First-principles data

[r2SCAN+rVV10] Ba1 Cu2 Ge1 Se4 [#152]: volume per atom = 24.6 Å^3/atom